Calculated properties

With r²SCAN, we obtain for Hf3CoRh2Bi3 (#44) a formation energy from the elements of -0.6 eV per atom.

With r²SCAN, we obtain for MnCoSi4 (#64) a formation energy from the elements of -0.3 eV per atom.

Calculations on Co4Be2GeSi (#123) with r²SCAN yield a formation energy from the elements of -0.3 eV per atom.

With HSE06, we obtain for MgSi4C4 (P63/mmc) a formation energy from the elements of -0.2 eV per atom.

Calculations on Mn3Co4Ge (#139) with r²SCAN yield a formation energy from the elements of -0.2 eV per atom.

Calculations on CsAl2Br6F (#205) with r²SCAN yield a formation energy from the elements of -1.8 eV per atom.

Calculations on KAg2SbS4 (#121) with r²SCAN yield a formation energy from the elements of -0.5 eV per atom.

Calculations on TaNb6Cd7 (#38) with r²SCAN yield a formation energy from the elements of 0.0 eV per atom.

Calculations on Sc4GaO (#63) with r²SCAN yield a formation energy from the elements of -1.3 eV per atom.

Calculations on calcite-type MgCO3 with r2SCAN+rVV10 yield a formation energy from the elements of -2.3 eV per atom. Experiment gives it a formation enthalpy of -1096 kJ/mol (298 K).

With r²SCAN, we obtain for CoV2Se4 (#12) a formation energy from the elements of -0.8 eV per atom.

Calculations on LiCo3Ni4Si14 (#146) with r²SCAN yield a formation energy from the elements of -0.4 eV per atom.

Calculations on Sc3Hf6Ir6PdPt2Bi3Sb6 (#156) with r²SCAN yield a formation energy from the elements of -1.0 eV per atom.

Calculations on FeAl2(PO4)3 (#161) with r2SCAN+U yield a formation energy from the elements of -2.6 eV per atom.

With r²SCAN, we obtain for Rh2Si (#189) a formation energy from the elements of -0.7 eV per atom.

With r²SCAN, we obtain for IrZnGa (#43) a formation energy from the elements of -0.4 eV per atom.

With r²SCAN, we obtain for MgCrCo2P2 (#11) a formation energy from the elements of -0.6 eV per atom.

Calculations on PdBi (#194) with r²SCAN yield a formation energy from the elements of -0.3 eV per atom.

Calculations on Ti4WO11 (#25) with HSE06 yield a formation energy from the elements of -2.9 eV per atom.

With r²SCAN, we obtain for NdPtSe3 (#63) a formation energy from the elements of -1.2 eV per atom.

With r2SCAN+U, we obtain for Bi3Ni2TaO9 (#14) a formation energy from the elements of -1.8 eV per atom.

Calculations on MnZn3 (Pnma) with r²SCAN yield a formation energy from the elements of 0.0 eV per atom.

Calculations on YCrWO6 (P312) with r²SCAN yield a formation energy from the elements of -2.8 eV per atom.

Calculations on Bi4Sb2Te3 (#164) with r2SCAN+D4 yield a formation energy from the elements of -0.1 eV per atom.

With r²SCAN, we obtain for CoAg3 (#129) a formation energy from the elements of 0.0 eV per atom.

Calculations on Sn2SbSe (#166) with r²SCAN yield a formation energy from the elements of -0.1 eV per atom.

Calculations on Pb12Bi2Se15 (I4/m) with r2SCAN+rVV10 yield a formation energy from the elements of -0.6 eV per atom.

Calculations on Hf2TiPt3Zn3 (#63) with PBEsol yield a formation energy from the elements of -0.8 eV per atom.

With r²SCAN, we obtain for Tl2Ca2O5 (#12) a formation energy from the elements of -1.9 eV per atom.

Calculations on CaLaSn6 (#225) with r²SCAN yield a formation energy from the elements of -0.5 eV per atom.

With HSE06, we obtain for PbAl2S4 (#66) a formation energy from the elements of -1.1 eV per atom.

Calculations on NaLi2NiBe2Ga4As4 (#166) with PBEsol yield a formation energy from the elements of -0.4 eV per atom.